DFT results

compound  system  functional  harmonic frequency calculated in the 64-atom host supercell with one k-point [cm⁻¹]
diamond cubic elemental silicon  N–C complex (N_{Si}–C_{Si}), charge -1, C3v symmetry, local vibrational mode: the 2nd highest of 2, 2-fold degenerate  RPBE at r2SCAN's lattice  655